Calculated properties

Fe2RhPt (space group #47) by DFT (r2SCAN) → maximum ρλ over the transport axes 20.5 ×10⁻¹⁶ Ω m²
CoIr2Zn (space group #160) by DFT (r2SCAN) → maximum ρλ over the transport axes 15.9 ×10⁻¹⁶ Ω m², degree of transport spin polarisation 23 %
HfNbC (space group Pmn21) by DFT (r2SCAN) → maximum ρλ over the transport axes 35.1 ×10⁻¹⁶ Ω m²
Pt2GaGe (space group P21/m) by DFT (r2SCAN) → maximum ρλ over the transport axes 50.2 ×10⁻¹⁶ Ω m²
SrIn4Sn4 (space group #137) by DFT (r2SCAN) → maximum ρλ over the transport axes 69.1 ×10⁻¹⁶ Ω m²
NiIrO4 (space group #65) by r2SCAN+U → maximum ρλ over the transport axes 101 ×10⁻¹⁶ Ω m²
TaPd6Au (space group P4/mmm) by DFT (r2SCAN) → maximum ρλ over the transport axes 20.8 ×10⁻¹⁶ Ω m²
Th3Al2 (space group P4/mbm) by DFT (r2SCAN) → maximum ρλ over the transport axes 23.1 ×10⁻¹⁶ Ω m²